When Zr on Hf's site in monoclinic HfO2 (space group P21/c) (neutral) is calculated with DFT-r2SCAN, the shortest Zr–O interatomic distance is 2.05 angstrom, the radial force constant of the shortest Zr–O pair is 7.3 eV/Å², the distance between Zr and its 2nd closest neighboring O atom is 2.06 angstrom, the Zr–O stretching force constant for the 2nd nearest O atom is 6.5 eV/Å², the d(Zr–O) for the 3rd nearest O atom is 2.15 angstrom and the k_stretch(Zr–O) for the 3rd nearest O is 4.2 eV/Å².